Compound & Symmetry & Functional & Bulk modulus [GPa] \\
\hline
BeB10C4 & C2 & r²SCAN & 228 \\